| formula | space group | case | method | remark | magnetization M [Bohr magnetons per atom] |
|---|---|---|---|---|---|
| Au1 Ni1 Pt1 Zn1 | P4/mmm, No. 123 | spins ferromagnetic | PBEsol+SOC | - | 0.05 |
| Fe4PtNi | P6/mmm | - | DFT (LDA) | - | 1.37 |
| Br7 K1 Mn2 | Cmmm, No. 65 | - | r2SCAN+rVV10 | not the ground state | 0.80 |
| Fe1 Ge3 Ir4 Sr2 | P-4m2, No. 115 | on the lattice of Ca2FeIr4Ge3 | v2-sregTM | - | 0.33 |
| Mn4Co8SnPb3 | Pm-3m | +0.8% uniaxial strain along [001] | DFT (PBEsol) | - | 1.27 |
| Fe1 Ir3 Mn4 | I4/mmm, No. 139 | - | DFT (PBEsol) | - | 1.84 |
| Al7Mn3 | P3m1 | - | DFT (PBEsol) | - | 0.15 |
| As1 Cr2 Te6 | P-31m, No. 162 | - | r2SCAN+rVV10 | - | 0.49 |
| Mn1 Pd6 Zr1 | P4/mmm, No. 123 | - | hybrid DFT (HSE06) | - | 0.58 |
| Ti3Co5Al2 | P4/mmm | -1.2% biaxial strain in the (001) plane | DFT (r2SCAN) | doubtful | 0.32 |
| S1 Se7 Ti2 V2 | P3m1, No. 156 | - | r2SCAN+D3(BJ) | - | 0.16 |
| D019 Fe3Ga | P63/mmc, No. 194 | - | DFT (PBEsol) | - | 1.59 |